Calculated properties

The reaction O-Sn(NMe2)3* → O-SnH(NMe2)2* + MeN=CH2 (β-hydride elimination; following O-H* + Sn(NMe2)4 → O-Sn(NMe2)3* + HNMe2; the grafted Sn is bonded to one O and one OH of the surface) on hydroxylated rutile SnO2 (110) surface with terminal and bridging OH densities of 4.7 and 4.7 nm⁻² respectively (slab model with a 1.29 nm² lateral cell) was studied in rev-vdW-DF2//r2SCAN+rVV10 (remark: not checked against measurements; other bonds change too; sensitive to the slab's thickness), where its net reaction energy to the desorbed, separated products equals 1.12 eV, its ΔE_rxn (adsorbed products, before desorption) equals 0.60 eV and its E_des of the gaseous product equals 0.52 eV.

Within ωB97M-V//ωB97X-D3(BJ), the Rh(OH) + Cl channel of gas-phase RhCl(OH) dissociation (remark: not checked against measurements) is found to have a BDE(0 K) of 3.43 eV.

Within r2SCAN+rVV10, HNMe2 adsorbed on α-cristobalite SiO2(101) with 4.9 Si-CH3 per nm² (adsorbed as the whole molecule, 0.61 per square nanometre) (remark: not checked against measurements) is found to have a ΔE_ads (negative means binding) of -0.39 eV.

the reaction Ir(acac)(CO)2(g) + 15/4 O2(g) → Ir(s) + 3 CO2(g) + 4 CO(g) + 2 H2(g) + 3/2 H2O(g) (acac: acetylacetonate) was studied in ωB97M(2) with measured sublimation enthalpies (remark: the same calculation in ωB97M-V missed its lab check), where its reaction enthalpy at 298 K equals -12.72 eV.

*CH3N(CH2)CH2CHN(CH3)CH3 → *CH3N(CH2)CH2CHN(CH2)CH3 + *H on the Co/Si-terminated CoSi(100) facet was studied in RPBE//rev-vdW-DF2, where its transition-state energy relative to the adsorbed reactant equals 0.75 eV.

An O atom (bonded to 1 In and 2 Ga; 2.84 Å from the defect) at an O vacancy holding two H (charge 0; as two H on metals; the missing O was bonded to 3 In and 1 Zn; nearest metals In at 1.8 Å, Zn at 2.0 Å, In at 2.2 Å, In at 2.6 Å and Ga at 3.5 Å) in amorphous InGaZnO4 (a-InGaZnO4) was studied in r2SCAN meta-GGA (remark: such values missed their lab check; a learned potential made the glass; includes a lasting rearrangement of the glass), where its electric quadrupole coupling constant C_Q of the O-17 nucleus equals 3.83 MHz and its EFG tensor asymmetry equals 0.09.

an isolated Ge⁰–I⁰ atom pair (lowest state found, referenced to the free atoms) was studied in scalar-relativistic r2SCAN (remark: not checked against measurements), where its energy relative to the separated atoms at R = 2.2 Å equals -2.416 eV.

Within r2SCAN+rVV10, initially bare amorphous Al2O3, after adsorbing 0.9 HCl per nm² (1.11 nm² cell) (remark: a rebuilt layer, which a real surface needn't reach; one patch of a glass that a learned potential made) is found to have a vacuum level shift relative to the unmodified surface, referenced to the electrostatic potential deep in the slab of 0.29 eV.